Calculations on a P atom (bonded to 3 H, and to Si of the surface) of intact adsorbed PH3 on bare β-Si3N4(10-10) (coverage 0.76 per nm²) with PBEsol ΔSCF on r2SCAN+rVV10 geometries (remark: its lab check passed, but had no case like this) yield a P 2p3/2 BE (vs. E_vac of the adsorbate-free surface, one-point calibration to experiment) of 138.79 eV.
Calculations on an added P atom (bonded to 1 O at 1.63 Å and 2 Si at 2.31 Å; 0.4 Å into the Si from the Si/SiO2 interface at the channel's lower face) at a Si dangling bond (backed by two Si and one O) with P in place of the Si (charge 0; 0.4 Å into the Si from the Si/SiO2 interface at the channel's lower face) in a stack of HfO₂ on SiO₂/Si(001) with r2SCAN ΔSCF on HSE06 geometries (remark: atoms' shifts narrowly missed their lab check; one small model of the interface) yield a Si-VBM-referenced P 2p3/2 binding energy E_b with single-line calibration to experiment of 129.79 eV.